DFT results

- Al- and Ta-codoped o-ZrO2 (Pca2₁), Al at 12.5% and Ta at 12.5% of the cation sublattice, stress-free, one quasi-random Zr24Al4Ta4O64 cell: r2SCAN+rVV10 volume per cation site 33.25 Å³, mean polar displacement of the anions from their fluorite sites 0.209 Å
- sub-stoichiometric tetragonal Hf0.75Zr0.25O2 (P42/nmc) with 3.12% uncompensated vacancies on O sites, stress-free, one quasi-random Hf24Zr8O62 cell: r2SCAN+rVV10 volume per cation site 32.97 Å³
- Sc-doped m-Hf0.5Zr0.5O2 (P21/c), 12.5 cat% Sc, with 3.12% compensating O vacancies, clamped to the polar phase's (001) plane at +2% biaxial strain, in its own lowest orientation, one quasi-random Hf14Zr14Sc4O62 cell: r2SCAN+rVV10 volume per cation site 34.71 Å³, mean in-plane stress (positive if tensile) -0.1 GPa
- In/Ta-codoped ZrO2 in the antipolar Pbca phase, 6.25 cation% In and 6.25 cation% Ta, stress-free, one quasi-random Zr28In2Ta2O64 cell: r2SCAN+rVV10 volume per cation site 33.51 Å³
- antipolar o-Hf0.5Zr0.5O2 (Pbca) with 3.12% Ca cation substitution compensated by 1.56% vacancies on the O sublattice, clamped to the polar phase's (001) plane at -3% biaxial strain, in its own lowest orientation, one quasi-random Zr16Hf15CaO63 cell: r2SCAN+rVV10 volume per cation site 33.01 Å³, mean in-plane stress (positive if tensile) -4.1 GPa
- polar orthorhombic (Pca21) ZrO2 with Ti on 12.5% of the cation sites, (111) film at -2% biaxial strain, one quasi-random Zr28Ti4O64 cell: r2SCAN+rVV10 volume per cation site 32.48 Å³, mean polar displacement of the anions from their fluorite sites 0.304 Å, mean in-plane stress (positive if tensile) -7.6 GPa
- wurtzite AlN alloyed with Sc at 8.33% of the cation sites, (0001) film at +3% biaxial strain, one quasi-random Al44Sc4N48 cell, lowest unconstrained path found for polarization reversal in 48 formula units: r2SCAN+rVV10 volume per cation site (at the transition state) 22.16 Å³, c/a ratio (at the transition state) 1.510, theoretical band gap (at the transition state) 3.83 eV
- polar orthorhombic (Pca21) Hf0.5Zr0.5O2 with C on 3.12% of the cation sites, stress-free, one quasi-random Zr16Hf15CO64 cell: r2SCAN+rVV10 volume per cation site 33.55 Å³, mean polar displacement of the anions from their fluorite sites 0.274 Å
- polar orthorhombic ZrO2 (space group 29) with cation-site Sr at 3.12% and compensating O vacancies on 1.56% of the O sublattice, clamped to the polar phase's (001) plane at +3% biaxial strain, in its own lowest orientation, one quasi-random Zr31SrO63 cell: r2SCAN+rVV10 volume per cation site 35.33 Å³, mean in-plane stress (positive if tensile) 7.9 GPa
- wurtzite AlN alloyed with Gd at 16.7% of the cation sites, (0001) film at -3% biaxial strain, one quasi-random Al40Gd8N48 cell: r2SCAN+rVV10 volume per cation site 22.15 Å³, c/a ratio 1.667, mean internal parameter u 0.3751, mean in-plane stress (positive if tensile) -11.9 GPa
- Sn-doped t-Hf0.5Zr0.5O2 (P42/nmc, 18.8% Sn on cation sites), stress-free, one quasi-random Hf13Zr13Sn6O64 cell: r2SCAN+rVV10 volume per cation site 33.84 Å³
- polar orthorhombic (Pca21) Hf0.5Zr0.5O2 with Ca on 6.25% of the cation sites and Nb on 12.5% of the cation sites, stress-free, one quasi-random Hf13Zr13Nb4Ca2O64 cell, uniform polarization reversal through the tetragonal structure: r2SCAN+rVV10 (remark: the tetragonal structure is no minimum here, so the path may pass by others) volume per cation site (at the transition state) 33.64 Å³, theoretical band gap (at the transition state) 3.48 eV
- rock salt Al0.67Sc0.33N with Ca on 18.8% of the cation sites and compensating vacancies on 6.25% of the N sites, stress-free, one quasi-random Al23Sc16Ca9N45 cell: r2SCAN+rVV10 volume per cation site 22.14 Å³
- silicon-doped HfO2, antipolar orthorhombic phase (Pbca), dopant concentration 6.25% of cation sites, clamped to the polar phase's (111) plane at +2% biaxial strain, in its own lowest orientation, one quasi-random Hf30Si2O64 cell: r2SCAN+rVV10 volume per cation site 33.42 Å³, mean in-plane stress (positive if tensile) 8.2 GPa
- polar orthorhombic (Pca21) ZrO2 with Ge on 6.25% of the cation sites, (111) film at -2% biaxial strain, one quasi-random Zr30Ge2O64 cell, lowest unconstrained path found for polarization reversal in 32 formula units: r2SCAN+rVV10 volume per cation site (at the transition state) 33.21 Å³, theoretical band gap (at the transition state) 4.35 eV
- polar orthorhombic Hf0.5Zr0.5O2 (space group 29) with cation-site Gd at 6.25% and compensating O vacancies on 1.56% of the O sublattice, (111) film at +3% biaxial strain, one quasi-random Hf15Zr15Gd2O63 cell, uniform polarization reversal with oxygen crossing the cation planes, through Pbcm: r2SCAN+rVV10 (remark: 4f levels left out) volume per cation site (at the transition state) 34.55 Å³, theoretical band gap (at the transition state) 3.96 eV